{"formula": "CsF6HgNa", "sg": "P312, no. 149", "xc": "r2SCAN", "principal EFG component Vzz at the Cs site [×10²¹ V/m²]": -7.23, "quadrupole asymmetry parameter for cesium": 0.00, "modulus of the cesium nuclear quadrupole coupling e²Qq/h [MHz]": 0.599, "position of the highest-frequency peak in the cesium NQR spectrum [MHz]": 0.128, "principal EFG component Vzz at the Na site [×10²¹ V/m²]": 0.56, "quadrupole asymmetry parameter for sodium": 0.00}
{"formula": "Li2PtSi3", "sg": "P63/mmc, no. 194", "xc": "r2SCAN", "principal EFG component Vzz at the Li site [×10²¹ V/m²]": 0.07, "quadrupole asymmetry parameter for lithium": 0.00, "modulus of the lithium nuclear quadrupole coupling e²Qq/h [MHz]": 0.071, "position of the highest-frequency peak in the lithium NQR spectrum [MHz]": 0.036, "principal EFG component Vzz at the Si site [×10²¹ V/m²]": -1.33, "quadrupole asymmetry parameter for silicon": 0.20}
{"formula": "GaHf4Si3", "sg": "Pmm2, no. 25", "xc": "r2SCAN", "principal EFG component Vzz at the Ga site [×10²¹ V/m²]": -3.17, "quadrupole asymmetry parameter for gallium": 0.31, "modulus of the gallium nuclear quadrupole coupling e²Qq/h [MHz]": 13.1, "position of the highest-frequency peak in the gallium NQR spectrum [MHz]": 6.66}
{"formula": "C3H8NO6PZn", "sg": "P21/c, no. 14", "xc": "r²SCAN+rVV10", "principal EFG component Vzz at the N site [×10²¹ V/m²]": 2.04, "quadrupole asymmetry parameter for nitrogen": 0.37, "modulus of the nitrogen nuclear quadrupole coupling e²Qq/h [MHz]": 1.01, "position of the highest-frequency peak in the nitrogen NQR spectrum [MHz]": 0.851, "principal EFG component Vzz at the Zn site [×10²¹ V/m²]": -3.48, "quadrupole asymmetry parameter for zinc": 0.17}
{"formula": "MgNiO9P2Ti", "sg": "Pnma, no. 62", "xc": "r²SCAN+U", "principal EFG component Vzz at the Mg site [×10²¹ V/m²]": 1.57, "quadrupole asymmetry parameter for magnesium": 0.35, "modulus of the magnesium nuclear quadrupole coupling e²Qq/h [MHz]": 7.56, "position of the highest-frequency peak in the magnesium NQR spectrum [MHz]": 2.22, "principal EFG component Vzz at the Ni site [×10²¹ V/m²]": -0.56, "quadrupole asymmetry parameter for nickel": 0.96}
{"formula": "zinc manganite", "sg": "I41/a, no. 88", "xc": "r²SCAN+U", "principal EFG component Vzz at the Zn site [×10²¹ V/m²]": 0.41, "quadrupole asymmetry parameter for zinc": 0.00, "modulus of the zinc nuclear quadrupole coupling e²Qq/h [MHz]": 1.20, "position of the highest-frequency peak in the zinc NQR spectrum [MHz]": 0.359, "principal EFG component Vzz at the Mn site [×10²¹ V/m²]": -2.72, "quadrupole asymmetry parameter for manganese": 0.78}
{"formula": "Al2Ca5", "sg": "Ibam, no. 72", "xc": "r2SCAN", "principal EFG component Vzz at the Al site [×10²¹ V/m²]": 0.22, "quadrupole asymmetry parameter for aluminum": 0.48, "modulus of the aluminum nuclear quadrupole coupling e²Qq/h [MHz]": 0.775, "position of the highest-frequency peak in the aluminum NQR spectrum [MHz]": 0.223}
{"formula": "P2Rh5SnY", "sg": "P4/mmm, no. 123", "xc": "r2SCAN", "principal EFG component Vzz at the Y site [×10²¹ V/m²]": -8.65, "quadrupole asymmetry parameter for yttrium": 0.00, "principal EFG component Vzz at the Sn site [×10²¹ V/m²]": 0.52, "quadrupole asymmetry parameter for tin": 0.00, "principal EFG component Vzz at the P site [×10²¹ V/m²]": 5.01, "quadrupole asymmetry parameter for phosphorus": 0.00}
{"formula": "Ag2CoF5", "sg": "Pbam, no. 55", "xc": "r²SCAN+U+rVV10", "principal EFG component Vzz at the Ag site [×10²¹ V/m²]": -8.19, "quadrupole asymmetry parameter for silver": 0.19, "principal EFG component Vzz at the Co site [×10²¹ V/m²]": 10.1, "quadrupole asymmetry parameter for cobalt": 0.01, "modulus of the cobalt nuclear quadrupole coupling e²Qq/h [MHz]": 103, "position of the highest-frequency peak in the cobalt NQR spectrum [MHz]": 22.1}
{"formula": "Bi3Ni", "sg": "Pnma, no. 62", "xc": "r²SCAN+rVV10", "principal EFG component Vzz at the Ni site [×10²¹ V/m²]": -1.47, "quadrupole asymmetry parameter for nickel": 0.67, "modulus of the nickel nuclear quadrupole coupling e²Qq/h [MHz]": 5.76, "position of the highest-frequency peak in the nickel NQR spectrum [MHz]": 3.08}
{"formula": "hexagonal lithium potassium sulfate", "xc": "r2SCAN", "principal EFG component Vzz at the K site [×10²¹ V/m²]": -1.50, "quadrupole asymmetry parameter for potassium": 0.00, "modulus of the potassium nuclear quadrupole coupling e²Qq/h [MHz]": 2.19, "position of the highest-frequency peak in the potassium NQR spectrum [MHz]": 1.09, "principal EFG component Vzz at the Li site [×10²¹ V/m²]": 0.053, "quadrupole asymmetry parameter for lithium": 0.00}
{"formula": "C16H6O8Zn2", "sg": "C2/c, no. 15", "xc": "r²SCAN+rVV10", "principal EFG component Vzz at the Zn site [×10²¹ V/m²]": -3.85, "quadrupole asymmetry parameter for zinc": 0.83, "modulus of the zinc nuclear quadrupole coupling e²Qq/h [MHz]": 11.4, "position of the highest-frequency peak in the zinc NQR spectrum [MHz]": 3.09}